ZnGa2 (space group P4/mmm), on the lattice of CuGa2
functional: PBE
electronic density of states near the Fermi level (within about 0.2 eV): 0.281 states/eV per atom
mean Fermi speed: 12.69 10⁵ m/s

Nb2HfN3 (space group Immm), at 3 GPa
functional: PW91
electronic density of states near the Fermi level (within about 0.2 eV): 0.317 states/eV per atom

monoclinic SnC7 (space group Cm, #8)
functional: GFN1-xTB (tight binding)
remark: doubtful: it relaxed to a cell whose proportions differ from the given one's by over 8%
electronic density of states near the Fermi level (within about 0.2 eV): 0.270 states/eV per atom
VRH shear modulus G: 77.95 GPa
E_VRH: 197.6 GPa
Poisson's ratio (Voigt–Reuss–Hill average): 0.268
aggregate compressional wave velocity VP: 7.276 km/s
aggregate shear-wave velocity VS: 4.098 km/s

C15 SrAl2
functional: PBEsol
electronic density of states near the Fermi level (within about 0.2 eV): 0.504 states/eV per atom
VRH shear modulus G: 39.90 GPa
E_VRH: 95.17 GPa
stiffness matrix element C11: 101.5 GPa
stiffness matrix element C12: 26.69 GPa
stiffness matrix element C44: 41.67 GPa